Calculated properties

At the r²SCAN level, NbYSr$_2$O$_6$ (space group C2/m) (remark: has imaginary modes) shows a most imaginary phonon frequency of -74 cm^-1 and a highest phonon frequency ω$_{max}$ of 795 cm^-1.
At the r²SCAN level, PdLa$_2$O$_2$ (space group I4/mmm) (remark: has imaginary modes) shows a most imaginary phonon frequency of -20 cm^-1, a highest phonon frequency ω$_{max}$ of 540 cm^-1 and a zone-center wavenumber ν$_{LO}$ of the highest longitudinal mode of 540 cm^-1.
According to r²SCAN, WO3 (space group Pbcm) (remark: has imaginary modes) has a most imaginary phonon frequency of -59 cm^-1, a highest phonon frequency ω$_{max}$ of 1089 cm^-1 and a zone-center wavenumber ν$_{LO}$ of the highest longitudinal mode of 1060 cm^-1.
According to r²SCAN, HfInCuS$_3$ (space group Cmcm) (remark: has imaginary modes) has a most imaginary phonon frequency of -15 cm^-1 and a highest phonon frequency ω$_{max}$ of 347 cm^-1.
At the r²SCAN level, Y$_2$Ba$_3$O$_6$ (space group I4/mmm) (remark: has imaginary modes) shows a most imaginary phonon frequency of -83 cm^-1, a highest phonon frequency ω$_{max}$ of 662 cm^-1 and a zone-center wavenumber ν$_{LO}$ of the highest longitudinal mode of 647 cm^-1.
According to r²SCAN, Ba2PdPtO6 (space group P-3m1) (remark: has imaginary modes) has a most imaginary phonon frequency of -54 cm^-1 and a highest phonon frequency ω$_{max}$ of 606 cm^-1.
At the r2SCAN+rVV10 level, BiF$_4$ (space group I4/mmm) (remark: has imaginary modes) shows a most imaginary phonon frequency of -137 cm^-1, a highest phonon frequency ω$_{max}$ of 483 cm^-1 and a zone-center wavenumber ν$_{LO}$ of the highest longitudinal mode of 478 cm^-1.
At the r2SCAN+rVV10 level, Y3SbSe6 (space group Cmc21) (remark: has imaginary modes) shows a most imaginary phonon frequency of -33 cm^-1, a highest phonon frequency ω$_{max}$ of 233 cm^-1 and a zone-center wavenumber ν$_{LO}$ of the highest longitudinal mode of 233 cm^-1.